Simulation summary

HfNb2Mo (P4/mmm, #123), lead incorporated on the niobium sublattice (Pb_Nb), 1 of 16 replaced by PBEsol → density of states N(E) averaged over approximately EF ± 0.4 eV 1.093 states/eV per atom